Computed values

Bi2Al4O9 [Pbam, #55]; HSEsol; calculated largest spacing between adjacent energy levels near the Fermi level: 4.050 eV; calculated energy gap between occupied and unoccupied states: 4.050 eV
LaCuO2 [P6_3/mmc, #194], Co replacing Cu (Co_{Cu}), substituted fraction x = 1/8; DD-RSH-CAM; calculated largest spacing between adjacent energy levels near the Fermi level: 2.754 eV; calculated energy gap between occupied and unoccupied states: 2.754 eV; net spin magnetisation per cell: 2 μB; largest local magnetic moment (spin contribution): 2.280 μB
InAlB4N6 [P3m1, #156]; HISS; calculated largest spacing between adjacent energy levels near the Fermi level: 1.686 eV; calculated energy gap between occupied and unoccupied states: 1.686 eV
CaGe2O5 [Pbam, #55]; WC; calculated largest spacing between adjacent energy levels near the Fermi level: 3.049 eV; calculated energy gap between occupied and unoccupied states: 3.049 eV
wurtzite GaAs, Li replacing Ga (Li_{Ga}), substituted fraction x = 1/18; r2SCAN+D3(BJ); calculated largest spacing between adjacent energy levels near the Fermi level: 0.934 eV; calculated energy gap between occupied and unoccupied states: 0.000 eV; vs measured: undoped GaAs (cubic, F-43m): band gap 1.42 eV (direct)
MgHgZnS3 [P3m1], Sb substituting for Hg (site 2 of 2), 1 in 6; PBEsol (remark: doubtful: the moment doesn't fit the electron count, so bands are partly filled on this k-mesh); calculated largest spacing between adjacent energy levels near the Fermi level: 0.739 eV; calculated energy gap between occupied and unoccupied states: 0.000 eV
KNaS [Pnma, #62]; SOGGA; calculated largest spacing between adjacent energy levels near the Fermi level: 2.542 eV; calculated energy gap between occupied and unoccupied states: 2.542 eV
BaPb2I6 [R-3m, #166]; HSEsol; calculated largest spacing between adjacent energy levels near the Fermi level: 2.865 eV; calculated energy gap between occupied and unoccupied states: 2.865 eV